When ordered PbHf0.75Ti0.25O3 (Pc) is calculated with MPB, on r2SCAN with the gap of HSE06, the minimum center-to-center spacing of two waveguides at a wavelength of 532 nm is 683 nm.